Calculated properties

Task: estimate the optB86b-vdW on r2SCAN geometries result for interstitial Mg in Nb2N (P-31m) (remark: not checked against measurements).
Answer: solution energy (against bulk Mg) 6.57 eV

Q: What does PBEsol on rescaled RPBE geometries give for the C–vacancy complex in Co (cobalt) (P6$_{3}$/mmc) (ferromagnetic state, 5-fold Co-coordinated C, including the cost of creating the vacancy, diamond as the carbon reference state) (remark: not checked against measurements)?
A: The solution energy (without zero-point energy) is 2.45 eV.

Q: What does PBEsol on r2SCAN geometries give for Ga on Al's site in Ru2Al3 (I4/mmm) (the lowest of the inequivalent sites) (remark: not checked against measurements)?
A: The solution energy (against bulk Ga and bulk Al) is 0.48 eV.

Task: estimate the r2SCAN+rVV10 on rescaled r2SCAN geometries result for the point defect B$_{\mathrm{i}}$ in TaSi$_{2}$ (tantalum disilicide) (P6$_{2}$22) (lowest-energy site, B coordinated by 4 Si and 4 Ta, referenced to α-rhombohedral B) (remark: not checked against measurements).
Answer: solution energy (without zero-point energy) 1.59 eV